DFT-r2SCAN run on SrMgCuZn2 (Imm2) finished: unscreened Drude plasma frequency ħω_p = 6.06 eV, lowest principal unscreened plasma frequency = 5.74 eV, lowest plasmon frequency = 10.96 eV, −Re(ε)/Im(ε) at a wavelength of 633 nm = 2.3, percentage of solar radiation absorbed by an opaque slab = 23 %, visible transmittance T_vis at a film thickness of 10 nm = 43 %
DFT-r2SCAN run on Cs2LiAl3F12 (R-3m) finished: conduction-band effective mass parallel to the ab plane = 0.52 m0, conduction-band effective mass along c = 0.49 m0
DFT-r2SCAN run on YBiCl6 (C2) finished: r2SCAN gap without SOC = 4.50 eV
DFT-r2SCAN run on YbAl3AmO7 (Cmm2) finished: electronic density of states N(EF) with SO coupling = 0.93 per eV per atom
r2SCAN+rVV10 run on CsGa3S5 (P2_1/c) finished: elastic constant C46 = -1.0 GPa
r2SCAN+U+rVV10 run on TiI2Cl (Cmcm) finished: electron density-of-states effective mass = 3.7 m0, effective density of states at the conduction band edge at 300 K = 1.8e+20 cm^-3, energy difference from the first conduction band to the next with the same spin = 0.00 eV, hole effective mass mh* = 4.0 m0, density-of-states mass md* for holes = 8.6 m0, VB effective density of states at 300 K = 6.3e+20 cm^-3
DFT-r2SCAN run on RhZn2In (I4/mmm) finished: average volume per atom = 15 Å^3/atom
DFT-r2SCAN run on Sc6ZnP2S3 (C2/m) finished: number of 3p electrons per sulfur atom in filled states = 4.8, occupied S 3p band centre relative to EF = -5.13 eV
DFT-r2SCAN run on CaCdPb (P-62m) finished: Ca 3d partial density of states at the Fermi level per eV per Ca atom = 0.092, Cd 4d partial density of states at the Fermi level per eV per Cd atom = 0.005, Pb 6s partial density of states at the Fermi level per eV per Pb atom = 0.026, Pb 6p partial density of states at the Fermi level per eV per Pb atom = 0.20
DFT-r2SCAN run on Ba2PdGa10 (I4/mmm) finished: modulus of elasticity in shear = 30.3 GPa, elastic modulus = 78.0 GPa, Poisson's ratio = 0.29, density ρ = 6.56 g/cc, B = 61.6 GPa, universal anisotropy factor AU = 0.06
DFT-r2SCAN run on SrGa2O4 (P2_1/c) finished: elastic constant C46 = 6.7 GPa
r2SCAN+U run on Ca5MnO6 (C2/m) finished: energy above the ground-state hull = 15 meV atom⁻¹, density ρ = 3.66 g/cc
DFT-r2SCAN run on Sr3Pt2Au (Cmmm) finished: elastic constant C44 = 23.9 GPa, elastic constant C55 = 22.7 GPa, elastic constant C66 = 25.7 GPa
DFT-r2SCAN run on TiV2Cr (Immm) finished: V–Cr nearest-neighbor distance = 2.49 angstrom, Ti–Cr nearest-neighbor distance = 2.65 angstrom
DFT-r2SCAN run on filled skutterudite EuFe4Sb12 finished: principal component of the electric field gradient at the europium site = 0.00 ×10²¹ V/m², principal component of the electric field gradient at the iron site = 4.72 ×10²¹ V/m², ηQ(Fe) = 0.00, principal component of the electric field gradient at the antimony site = -17.6 ×10²¹ V/m², ηQ(Sb) = 0.40, Sb quadrupolar coupling constant CQ (absolute value) = 231 MHz
DFT-r2SCAN run on LiCuPaS3 (P2_1/m) finished: me* along b = 8.7 m0, electron effective mass along a direction 3° from [101] = 12 m0